Simulation summary

At the a mean-field microkinetic model on optB88-vdW//rev-vdW-DF2 (worse than guessing on published processes) level, Ir thermal ALD on Ir(211) with Ir(acac)(CO)2 as the precursor and Si2H6 as the co-reactant (doses: 10 Pa for 2 s then 100 Pa for 10 s, with 5 s purges, acac: acetylacetonate) (remark: this model missed its lab check; every site acts as a step edge in the model; the precursor already loosens a ligand as it lands; the model has no sink for the precursor's carbon, so any that stays limits growth; no growth of Ir, with solid SiC favoured; that may be false, as this functional puts deposition too far uphill) shows a net growth per cycle (GPC) of Ir at 100 °C of 0.00 atoms/nm².